## stepped 4H-SiC(0001̄) surface with bilayer steps, H-terminated except at the reaction site, reaction SiF4(g) → SiF3* + F* (dissociative adsorption; SiF3 goes to the Si atom and F to the C atom) at an atom of a step's edge and the lower terrace's nearest (bare Si and bare C), 2.62 nm² supercell
transition-state theory on HSE06-D3(BJ)//r²SCAN+rVV10 results
remark: r2SCAN+rVV10 missed its lab check on barriers; a barrierless path may exist; a lower path may exist
common logarithm of the barrier-crossing frequency per free site, in s⁻¹, from the gas at 1 Torr and 1100 °C: 0.0
common logarithm of the barrier-crossing frequency per free site, in s⁻¹, from the gas at 1 Torr and 1350 °C: 0.5
common logarithm of the barrier-crossing frequency per free site, in s⁻¹, from the gas at 1 Torr and 1600 °C: 0.9
log10 k_ads→TS (k in s⁻¹) at 1100 °C: 8.0

## rhombohedral lanthanum aluminium oxide, (Mg_Al–v_O) defect complex, ground-state configuration in each charge state
r²SCAN results
remark: rough, as the host's stress is far from linear; not checked against measurements
lowest eigenvalue of the elastic dipole tensor in charge state -1, with the Fermi level at the VBM (positive for lattice expansion): 1.7 eV
elastic dipole tensor, middle principal component, q = -1, E_F at VBM, positive if the defect expands the lattice: 8.0 eV
maximum eigenvalue of the elastic dipole tensor P_ij for q = -1 and E_F = E_VBM (positive = expansive): 8.3 eV

## alpha-Al2O3 [R-3c], Ge on Al's site, net spin 0 μB at charge +1 and 1 μB at charge 0
HSE results
remark: one charge is never the lowest (negative U); such energies were too low in their lab check
vertical luminescence energy for conduction-band electron capture, initial defect charge +1: 0.17 eV
vertical defect-to-conduction-band transition energy, initial charge 0: 4.21 eV
vertical luminescence energy for valence-band hole capture, initial defect charge 0: 3.90 eV
vertical optical transition energy for hole ionization at q = +1: 7.94 eV

## amorphous InGaO_x (In/Ga = 1/1), O atom (bonded to 1 In and 2 Ga; 3.44 Å from the defect) at an O vacancy holding two H (charge +2; as one H on metal and a hydroxyl; the missing O was bonded to 2 In and 1 Ga; nearest metals Ga at 1.8 Å, In at 2.3 Å, In at 2.9 Å, In at 3.7 Å and Ga at 3.7 Å)
r²SCAN results
remark: such values missed their lab check; a learned potential made the glass
¹⁷O quadrupole coupling C_Q (eQV_zz/h): 4.92 MHz
electric field gradient asymmetry parameter: 0.39

## AlGa₇As₈ [F4̄3m], Siᵢ center, ordered phase of the alloy
r²SCAN results
Bader charge on Si for defect charge state q = +2: 0.33 e
Bader charge on Si for defect charge state q = 0: 0.29 e

## Mo(110) (clean), band of the C-H stretch of CH3 bonded to Mo and Si (the lower in wavenumber of 2 such; 2 modes per cell) at the reacting site after the step SiMe3(NMe2) → SiMe3* + NMe2*, 1.1 nm² surface cell
rev-vdW-DF2 results
remark: such values missed their lab check in r2SCAN+rVV10; the product may have lower forms
intensity-weighted mean harmonic frequency: 2529 1/cm

## interstitial O in amorphous InGaZnO4, at a site where it rests at charge 0 as a peroxide ion, with O bonded to Ga at 1.86 Å, and O bonded to Zn at 2.01 Å, In at 2.15 Å
DD-PBE0 results
remark: a learned potential made the glass; not checked against measurements, and a related check on crystals missed; a single hole may be bound too weakly; one site in one model; includes a lasting rearrangement of the glass; a lower form of another sort isn't counted
double acceptor level (-/2-) below E_c: 2.14 eV
double acceptor level (-/2-) above E_v: 1.37 eV

## beta-Ga2O3 [C2/m], S on O's site next to interstitial Li, charge +1, on the O site with 3 Ga at 1.84 to 1.94 Å, atom: Ga with 3 O at 1.82 to 1.85 Å and 1 S at 2.17 Å, 2.2 Å from the defect
PBEsol ΔSCF on r²SCAN geometries results
remark: such values missed their lab check, which had only other elements
ΔE_B(Ga 2p) relative to the same site in the perfect lattice: 0.36 eV
Ga 2p core-level binding energy shift relative to the average over Ga sites in the perfect crystal: 0.43 eV

## the reaction CH3C(CH2)NH2* → CH2C(CH2)NH2* + H* on Al-terminated NiAl(100)
RPBE//rev-vdW-DF2 results
remark: a much lower path may exist
activation energy from the adsorbed reactant: 1.28 eV
transition-state energy relative to the gas-phase reactant: -0.30 eV

## (MeCp)Rh(chd) + PH₃ gas-phase protolysis to Rh(PH₂)(chd) + MeCpH, MeCpH: 1-methylcyclopentadiene, chd: 1,3-cyclohexadiene
ωB97M-V//ωB97X-D3(BJ) results
remark: this method missed its lab check on transition metals' reaction enthalpies
enthalpy of reaction at 298 K: 177.6 kJ/mol
Gibbs free energy of reaction at 100 °C and 1 bar: 158.6 kJ/mol
Gibbs free energy of reaction at 200 °C and 1 bar: 153.2 kJ/mol
Gibbs free energy of reaction at 300 °C and 1 bar: 147.7 kJ/mol
Gibbs free energy of reaction at 400 °C and 1 bar: 142.2 kJ/mol

## C-type yttrium sesquioxide, (Ca_Y–N_O) defect complex, charge +1, C1 symmetry, local vibrational mode: the only one, mainly a stretch of O-N
r²SCAN results
remark: its lab check passed, but had no case like this
change in harmonic vibrational frequency on ¹⁵N labelling of the ¹⁴N atom of the defect: -18.0 1/cm
Δω_harm (¹⁶O → ¹⁸O at an O site 1.40 Å from the defect N): -24.3 1/cm

## polar orthorhombic (Pca21) ZrO₂ with Sc on 12.5% of the cation sites and W on 6.25% of the cation sites, stress-free, one Zr₂₆Sc₄W₂O₆₄ SQS, most favourable unconstrained ferroelectric reversal path identified in a cell of 32 f.u.
HSE06 on r²SCAN+rVV10 geometries results
theoretical band gap (at the transition state): 4.07 eV

## one Cl atom on a free-standing hexagonal BN monolayer with one N atom and its three nearest neighbours removed and the 6 atoms at the pore edge replaced by O
r²SCAN+rVV10 results
remark: r2SCAN+rVV10 missed the one such barrier measured
energy at the translocation transition state referenced to the gas-phase atom: 0.84 eV
relative energy at the transition state for passing through the sheet (reference ½ Cl₂): 2.13 eV
energy relative to an adatom on the pristine sheet, at the transition state for passing through: 1.47 eV

## bare tetragonal SrTiO3(001), TiO2-ended, ordered monolayer of the alcohol C10H5F17O (R-OH → RO* + H*, R = 1H,1H,2H,2H-perfluorodecyl, H* on a surface anion), 1.65 molecules per nm², 1 per cell
optB88-vdW on rev-vdW-DF2 geometries results
remark: not checked against measurements
ΔE_rxn per molecule (vs uncoated surface + gas, negative if favourable): -2.95 eV

## hafnium(IV) silicate [I4₁/amd], (B_Si–P_Si) defect complex, charge +1, spin 1/2, about Cs symmetry, nucleus: O with 1 B at 1.62 Å and 2 Hf at 2.32 to 2.36 Å, with the most spin
r²SCAN on HSE06 geometries results
¹⁷O NQCC: -11.4 MHz
net unpaired spin inside the atomic Voronoi polyhedron: 0.760 electrons

## amorphous 2:3:1 indium-gallium-zinc oxide, O atom (bonded to 3 Ga; 2.53 Å from the defect) at an O vacancy (charge +2; the missing O was bonded to 2 In, 1 Ga and 1 Zn; nearest metals In at 2.1 Å, Ga at 2.2 Å, In at 2.3 Å, Zn at 2.6 Å and In at 3.2 Å)
r²SCAN results
remark: such values missed their lab check; a learned potential made the glass
¹⁷O quadrupole coupling C_Q (eQV_zz/h): 4.59 MHz
electric field gradient asymmetry parameter: 0.34

## niobium monophosphide [I4₁md], free-standing 1.84 nm thick (100) film, 11 atomic layers thick, [001] transport direction, T = 300 K
RPBE on rescaled r²SCAN geometries results
remark: not checked against measurements; functionals differ widely on its moments; very sensitive to the Fermi level; another spin state competes
ballistic conductance per unit width: 1.49 G₀/nm
conductance per unit cross-section in the ballistic limit: 0.0626 ×10¹⁵ S/m²
Sharvin conductance per unit area relative to the bulk value: 2.38
ratio of electrical conductivity to that of the bulk for a common constant relaxation time: 1.09

## Nb [Im-3m], Mg migration by the vacancy mechanism, path: the lowest for long-range travel, on Nb's site, paired with a vacancy of Nb
r²SCAN results
remark: a rival form or path lies close; the same calculation in PBEsol missed its lab check
migration volume (positive if pressure raises the barrier): -0.5 Å^3
strain derivative of the migration barrier for biaxial strain in the (110) plane (tensile positive), minimum over orientations: -83 meV/%
dE_m/dε for in-plane biaxial strain, (110) plane (ε > 0 in tension, max. over orientations): 64 meV/%
smallest signed change in migration barrier per unit tensile strain over all orientations, uniaxial stress along [100]: -21 meV/%
maximum strain derivative of the migration barrier over orientations, uniaxial stress along [100] (tensile strain positive): 13 meV/%

## carbon substituting for oxygen near the interface of amorphous HfO₂ on amorphous InGaZnO₄, 3.1 Å deep in a-InGaZnO₄, measured from interface 1
TASK results
remark: one site in one model; one charge is only metastable; the glass itself may hold the carrier; includes a wider rearrangement of the stack; an unsure charge correction; its depth differs with its charge; the same calculation in HSE06 missed its lab check
(+6/+4) charge transition level above the a-InGaZnO₄ VBM: 2.68 eV

## model 2 of the amorphous SiO₂/amorphous InGaZnO₄ heterostructure, Ga atom (bonded to 4 O at 1.82 to 1.89 Å; 3.7 Å from the defect's centre; 1.5 Å into the amorphous InGaZnO4 from the interface) at C on O's site with added F (charge +5; 4.4 Å into the amorphous InGaZnO4 from the interface) in a stack
r²SCAN ΔSCF on HSE06 geometries results
remark: atoms' shifts narrowly missed their lab check; one small model of the interface; includes a wider rearrangement of the stack; an unsure alignment; atoms move off their sites
Ga 2p CLS vs. the same atom with the defect absent: 1.57 eV

## Ag atom inserted into amorphous Ni₅₅W₄₅, largest interstitial voids as initial sites, relaxed, arithmetic mean over sites
RPBE on r²SCAN geometries results
remark: not checked against measurements; a learned potential made the glass
solution energy relative to bulk Ag: 1.54 eV

## amorphous InGaO_x (In/Ga = 2/1), In atom (bonded to 6 O at 2.09 to 2.52 Å), melt-quench model no. 3, without defects
r²SCAN results
remark: such values missed their lab check, which had only other elements; a learned potential made the glass
¹¹⁵In quadrupole coupling C_Q (eQV_zz/h): 336 MHz
electric field gradient asymmetry parameter: 0.59

## CH₃Br adsorbed on the Si-terminated HfSi(210) surface (b < c < a)
detailed balance with unit sticking on optB88-vdW//rev-vdW-DF2 results
remark: the same calculation in rev-vdW-DF2 missed its lab check on binding energies
log10 of the desorption rate constant in s⁻¹ at 200 °C: 6.2
log10 of the desorption rate constant in s⁻¹ at 300 °C: 7.7
log10 of the desorption rate constant in s⁻¹ at 400 °C: 8.7

## HfZrO4 [Pc], C on O's site next to F on O's site, polar orthorhombic phase, Hf and Zr in alternate (001) planes, charge -2, spin 1/2, on the O site with 1 Hf and 2 Zr at a mean 2.11 Å and the O site with 2 Hf and 2 Zr at a mean 2.19 Å, about C1 symmetry, nucleus: O with 2 Zr at 2.01 to 2.20 Å and 1 Hf at 2.08 Å, 2.2 Å from the atom with the most spin
r²SCAN on HSE06 geometries results
¹⁷O NQCC: 1.73 MHz
net unpaired spin inside the atomic Voronoi polyhedron: 0.054 electrons